{"compound": "K4SiCN4", "space_group": "C2/m", "method": "HSE06", "conduction-band effective mass [m0]": 0.62}
{"compound": "In2SnS", "space_group": "I-42d", "method": "HSE06", "formation energy [eV per atom]": -0.25}